With HSE06 on r2SCAN geometries, we obtain for an O atom (bonded to 3 In and 1 Zn; 2.94 Å from the defect) at an O vacancy (charge +2; the missing O was bonded to 3 In; nearest metals In at 2.1 Å, In at 2.5 Å, In at 2.8 Å, Zn at 3.0 Å and Zn at 3.3 Å) in amorphous ternary oxide containing indium and zinc in a mole ratio of 2 to 1 (remark: such values missed their lab check; a learned potential made the glass; includes a lasting rearrangement of the glass) an electric quadrupole coupling constant C_Q of the O-17 nucleus of -1.38 MHz.

Calculations on an O atom (bonded to 2 In and 1 Ga; to 1 In and 2 Ga without the defect; 2.55 Å from the defect) at interstitial H (charge +1; as a hydroxyl; nearest metals Ga at 2.5 Å, In at 2.5 Å, Ga at 2.7 Å, In at 2.7 Å and Ga at 3.0 Å) in amorphous ternary oxide containing indium and gallium in a mole ratio of 3 to 1 with HSE06 on r2SCAN geometries (remark: such values missed their lab check; a learned potential made the glass; includes a lasting rearrangement of the glass) yield an electric quadrupole coupling constant C_Q of the O-17 nucleus of 5.49 MHz.

Calculations on an O atom (bonded to 1 In, 1 Ga and 1 Zn; 3.22 Å from the defect) at an O vacancy holding one H (charge +1; as H on metal; the missing O was bonded to 1 In and 3 Zn; nearest metals Zn at 1.8 Å, Zn at 1.8 Å, Zn at 2.0 Å, In at 2.4 Å and Ga at 3.6 Å) in amorphous multicomponent oxide with In, Ga and Zn cations in a mole ratio of 1:1:4 with LAK on r2SCAN geometries (remark: such values missed their lab check; a learned potential made the glass) yield an electric quadrupole coupling constant C_Q of the O-17 nucleus of 3.35 MHz.

Calculations on an O atom (bonded to 3 In; 3.88 Å from the defect) at an O vacancy holding one H (charge +1; as H on metal; the missing O was bonded to 4 In; nearest metals In at 2.1 Å, In at 2.1 Å, In at 2.4 Å, In at 2.5 Å and Ga at 3.4 Å) in amorphous ternary oxide containing indium and gallium in a mole ratio of 2 to 1 with LAK on r2SCAN geometries (remark: such values missed their lab check; a learned potential made the glass) yield an electric quadrupole coupling constant C_Q of the O-17 nucleus of 4.10 MHz.